DFT results

r²SCAN run on Y2CaAs2 (space group P4/mbm) finished: Ca 3d contribution to N(E_F) in states per eV per Ca atom = 0.15, Y 4d contribution to N(E_F) in states per eV per Y atom = 0.26, As 4s contribution to N(E_F) in states per eV per As atom = 0.002, As 4p contribution to N(E_F) in states per eV per As atom = 0.028